Calculated properties

1. Sn3PbI8 (P-3m1): LDA (remark: doubtful: it includes the strain energy of another functional's geometry) energy relative to the composition-weighted average of PbI2 and SnI2 in their P-3m1 forms 0.287 meV atom⁻¹